We ran vdW-DF2 on a neutral Br interstitial in HgBr2 (P-3m1) (27-atom cell, Br-rich) (remark: doubtful: it includes the strain energy of another functional's geometry) and found that its E_f is 1.75 eV.
When a neutral Ga interstitial in In3Ga2P4Sb (P1) (40-atom cell, from the pure elements) is calculated with LDA (remark: doubtful: it includes the strain energy of another functional's geometry), the E_f is 1.86 eV.
We ran PBEsol on a neutral vacancy on the silicon sublattice (next to 1 Nb, 4 Si and 3 Ti) in TiNbSi₄ (#12) (relative to the pure elements, supercell of 36 atoms) and found that its E_f is 0.68 eV.
When a neutral Al-on-Pt antisite (site 1 of 2) in Pt3Cu2Al10 (I4/mmm) (30-atom cell, from the pure elements) is calculated with r²SCAN+SOC (remark: doubtful: it includes the strain energy of another functional's geometry), the E_f is 3.07 eV.
When a neutral As-on-Si antisite (site 1 of 2) in Y8Si5As (I-4) (28-atom cell, from the pure elements) is calculated with PET-MAD-S 1.6 (machine-learned potential), the E_f is -1.67 eV.
We ran HSE06 on a neutral Ti vacancy in TiW6 (R-3m) (28-atom cell, Ti-rich) (remark: doubtful: it includes the strain energy of another functional's geometry) and found that its E_f is 4.92 eV.
When a neutral vacancy on the strontium sublattice (next to 3 Ba, 7 Ca and 2 Sr) in Ba₂Sr₃Ca₄ (#12) (relative to the pure elements, supercell of 36 atoms) is calculated with r2SCAN, the E_f is 1.07 eV.
We ran r²SCAN+D3(BJ) on a neutral Zn interstitial in Hg2Zn3S3Se2 (R3m) (40-atom cell, from the pure elements) and found that its E_f is 2.29 eV.
We ran HSE06 on a neutral zinc antisite on the arsenic site in GdZnAsO (#129) (relative to the pure elements, supercell of 32 atoms) (remark: doubtful: it includes the strain energy of another functional's geometry) and found that its E_f is 3.04 eV.
We ran r²SCAN+rVV10 on a neutral tin antisite on the palladium site in PdSnS₄ (#12) (relative to the pure elements, supercell of 36 atoms) and found that its E_f is -0.74 eV.
We ran PBEsol on a neutral vacancy on the germanium sublattice (site 2 of 2) in ordered TiPtGe₀.₅Si₀.₅ (#160) (relative to the pure elements, supercell of 48 atoms) and found that its E_f is 4.17 eV.
When a neutral lanthanum antisite on the aluminum site (4-fold site) in LaPd₂Al₂ (#129) (relative to the pure elements, supercell of 30 atoms) is calculated with PBEsol, the E_f is 1.28 eV.
We ran HSE06 on neutral oxygen in an interstitial position in MgZr₂N (#160) (relative to the pure elements, supercell of 28 atoms) (remark: doubtful: it includes the strain energy of another functional's geometry) and found that its E_f is -4.45 eV.
We ran optB86b-vdW on a neutral Cu vacancy in ZrRh2Cu (Fm-3m) (32-atom cell, from the pure elements) (remark: doubtful: it includes the strain energy of another functional's geometry) and found that its E_f is 1.58 eV.
We ran BEEF-vdW on a neutral Tl-on-I antisite (next to 1 Fr and 5 Tl) in FrTl3I4 (Cmmm) (32-atom cell, from the pure elements) (remark: doubtful: it includes the strain energy of another functional's geometry) and found that its E_f is 3.56 eV.
We ran MS-PBEl on a neutral vacancy on the indium sublattice in InAlNSb (#156) (relative to the pure elements, supercell of 36 atoms) (remark: doubtful: it includes the strain energy of another functional's geometry) and found that its E_f is 0.91 eV.
We ran LDA on a neutral zinc antisite on the lanthanum site in La₂RuZn₃ (#166) (relative to the pure elements, supercell of 24 atoms) (remark: doubtful: it includes the strain energy of another functional's geometry) and found that its E_f is 1.00 eV.
When a neutral Se-on-Sn antisite (next to 5 S and 1 Se) in W2Sn2S7Se (Cm) (36-atom cell, from the pure elements) is calculated with HSE06 (remark: doubtful: it includes the strain energy of another functional's geometry), the E_f is 1.82 eV.
When a neutral vacancy on the rhodium sublattice in RhCu₅ (#155) (24-atom simulation cell, Cu-rich chemical potentials) is calculated with LDA (remark: doubtful: it includes the strain energy of another functional's geometry), the E_f is 1.68 eV.
When a neutral Rh vacancy in Ca2RhZn3 (R-3m) (24-atom cell, from the pure elements) is calculated with r²SCAN-L, the E_f is 1.99 eV.
When a neutral vacancy on the tellurium sublattice (site 1 of 5) in CdHg₅SeTe₅ (#1) (relative to the pure elements, supercell of 24 atoms) is calculated with PET-OMAD-S (machine-learned potential), the E_f is 1.42 eV.
When a neutral Al vacancy (site 2 of 3) in GaAl5P6 (R3) (48-atom cell, from the pure elements) is calculated with PBEsol, the E_f is 5.10 eV.
When a neutral vacancy on the gallium sublattice (site 3 of 3) in Ga₃AlN₃P (#6) (relative to the pure elements, supercell of 32 atoms) is calculated with HSE06 (remark: doubtful: it includes the strain energy of another functional's geometry), the E_f is 2.24 eV.
When a neutral O vacancy (site 1 of 2) in LiRuO3 (C2/m) (30-atom cell, from the pure elements) is calculated with MACE-MPA-0 (machine-learned potential), the E_f is 1.70 eV.